DFT results

* clean (111) surface of platinum, Hf atom (bonded to 4 N, and to 2 Pt of the surface) of intact adsorbed Hf(NMe2)4, adsorbate coverage of 0.94 per nm²: RPBE ΔSCF on r2SCAN+rVV10 geometries (remark: its lab check passed, but had no case like this; its calibration, in a metal, may not carry over; less sure for a transition metal in a compound) core-level Hf 4f7/2 binding energy (from the Fermi level, calibrated to one measured line) 15.07 eV
* gaseous W(CO)5(NMe3)⁻, anion of: pentacarbonyl(trimethylamine)tungsten: ωB97M-V//ωB97X-D3(BJ) ground-state spin multiplicity 2
* amorphous Ga-Zn oxide (Ga:Zn = 2:1), Ga atom (bonded to 5 O at 1.89 to 1.96 Å), defect-free, quenched sample 6: HSE06 on r2SCAN geometries (remark: such values missed their lab check; a learned potential made the glass) quadrupole coupling C_Q of ⁷¹Ga -8.2 MHz
* one Pb adatom on O/TiN(111) (θ_O = 1 ML, O on the sites of the next N layer): r2SCAN+rVV10 (remark: an idealized termination) distance to the nearest O atom (at the easiest hop's saddle) 2.20 Å, height above the clean surface's outermost atom (at the easiest hop's saddle) 1.77 Å, Bader charge (at the easiest hop's saddle) 1.35 e, magnitude of its Hirshfeld spin moment (at the easiest hop's saddle) 0.00 μB
* Cu(acac)2(ads) → Cu(acac)(ads) + acac(ads) on CH3-precovered θ-CuAl2(001), Al termination (3.8 CH3/nm²), 1.83 nm² cell, acac: acetylacetonate: RPBE//rev-vdW-DF2 (remark: the surface itself rearranges; the search may have missed a lower arrangement of the layer) energy of the transition state relative to the gas-phase reactant -0.83 eV
* clean Sc2O3(111) surface of the bixbyite phase, reaction Sc(CF3COO)* + CF3COOH(g) → Sc(CF3COO)2* + H* (on O) at a top Sc atom (originally bonded to 5 O), 1.67 nm² surface cell: r2SCAN+rVV10 (remark: not checked against measurements; a state may be metastable) reaction energy of the ligand's uptake -1.61 eV
* NH3-promoted Si–N hydrolysis of the silicon nitride model cluster Si(NH2)(OH)2-NHSiH3 in water, with 3 extra explicit water molecules and 1 M etchant, via an associative route: LC-ωPBE-D3(BJ)/SMD//B3LYP-D4 (remark: this method missed its lab check) Gibbs energy of the reactant complex relative to the separated reactants (25 °C) 26.6 kJ/mol, Gibbs energy of the first transition state relative to the separated reactants (Si-O forms and H transfer, 25 °C) 48.3 kJ/mol, Gibbs energy of the first intermediate relative to the separated reactants (adduct, 25 °C) 21.6 kJ/mol, Gibbs energy of the second intermediate relative to the separated reactants (adduct, 25 °C) -2.4 kJ/mol, Gibbs energy of the third transition state relative to the separated reactants (H transfer, 25 °C) 37.2 kJ/mol, Gibbs energy of the third intermediate relative to the separated reactants (adduct, 25 °C) 30.5 kJ/mol
* bilayer of GaSe-type GaInS2 (S-Ga-In-S from the bottom) on GaSe-type GaInS2 (S-In-Ga-S from the bottom) in AbbA BccB stacking, stacking sequence read from the bottom up, capital letters denote anions: HSE06 on r2SCAN+rVV10 geometries (remark: not checked against measurements) calculated band gap 2.50 eV
* Ru(0001), with a quarter layer of O in hcp hollows (2×2), band of the Al-C stretch of CH3 bonded to Al and Ru (mixed with the symmetric Ru-O stretch of O bonded to Al and three Ru; Al-C stretch of CH3 bonded to Al; the lower in wavenumber of 2 such; one mode per cell) at the reacting site after the step AlMe3 → AlMe2* + Me*, 1.0 nm² cell: r2SCAN+rVV10 (remark: not checked against measurements; the product may have lower forms) infrared intensity (per cell, field normal to the surface) 7.0 km/mol
* vanadium-doped germanium (Fd-3m) with a substitutional dopant concentration of 3.4×10²⁰ cm⁻³ (0.781 at.%), periodic neutral impurities, r2SCAN lattice of the undoped host, spin-orbit coupling neglected, conduction band minimum taken at the L point: LAK on r2SCAN geometries (remark: not checked against measurements) mean energy of the majority-spin V d level in the conduction band (above the valence band edge) 1.21 eV, bottom of the majority-spin V d level in the conduction band (above the valence band edge) 0.97 eV, top of the majority-spin V d level in the conduction band (above the valence band edge) 1.39 eV, filling of the majority-spin V d level in the conduction band 0.0 %, share on V of the majority-spin V d level in the conduction band 45 %
* bixbyite In2O3, Mo_In-F_i, charge 0, spin 1, on the In site with 6 O at a mean 2.19 Å, about C1 symmetry, nucleus: O with 1 Mo at 1.96 Å and 2 In at 2.10 to 2.17 Å, 1.96 Å from the atom with the most spin: HSE06 principal ¹⁷O hyperfine value (smallest in size) 1.50 MHz, principal ¹⁷O hyperfine value (middle in size) 2.69 MHz, principal ¹⁷O hyperfine value (largest in size) -6.33 MHz, core-polarization part of the isotropic ¹⁷O hyperfine coupling 0.77 MHz
* the reaction N2H4* → 2 NH2* on Mo(110) precovered with 2.3 acac per nm², 1.75 nm² cell, acac: acetylacetonate: r2SCAN+rVV10//rev-vdW-DF2 (remark: the same calculation in rev-vdW-DF2 missed its lab check on clean surfaces' barriers; the layer has a lower arrangement that the search missed; any barrier to entering the layer is left out) energy of the transition state relative to the gas-phase reactant -1.33 eV
* amorphous In-Zn oxide (In:Zn = 1:5), Zn atom (bonded to 4 O at 1.91 to 2.04 Å) (the higher in coupling of 2 such), defect-free, quenched sample 4: r2SCAN (remark: such values missed their lab check; a learned potential made the glass) quadrupole coupling C_Q of ⁶⁷Zn 23.5 MHz, field-gradient asymmetry η 0.33
* β-ZrF4(100) with one extra ZrF4 unit, reaction Zr(OiPr)2* + F* + iPrOH(g) → Zr(OiPr)3* + HF(g) at the added Zr atom (originally bonded to 6 F), 1.54 nm² surface cell: r2SCAN+rVV10 (remark: not checked against measurements; a state may be metastable) reaction energy of the ligand's uptake 0.43 eV
* a-InGaO (In:Ga = 1:2), Ga atom (bonded to 4 O; 3.87 Å from the defect) at an O vacancy holding one H (charge +1; as H on metal; the missing O was bonded to 3 Ga; nearest metals Ga at 1.7 Å, Ga at 1.9 Å, Ga at 2.2 Å, In at 3.2 Å and Ga at 3.7 Å): r2SCAN (remark: not checked against measurements; a learned potential made the glass; includes a lasting rearrangement of the glass; without the cell's charged background, about 0.2 eV higher per unit of positive charge; with the core hole its sign may differ) initial-state Ga 1s binding-energy shift (relative to its element's mean in the defect-free film) 0.39 eV, initial-state Ga 1s binding-energy shift (relative to the same atom without the defect) 0.53 eV
* (100) surface of silicon, initially bare with p(2×2) buckled dimers, after addition of 13.5 fluorine atoms per square nanometer, one impact of a neutral 35 eV Ar atom, at normal incidence onto a 0 K slab, aimed 0.1 Å from the highest Si, flight line 1.30 Å from F (height 0.8 Å above the top) and 1.50 Å from F (height 0.6 Å above the top): PBEsol on r2SCAN geometries (remark: not checked against measurements; one trajectory, not a mean) lasting energy change (of the relaxed slab and whatever left it, at rest, over the untouched slab and the free projectile) 2.22 eV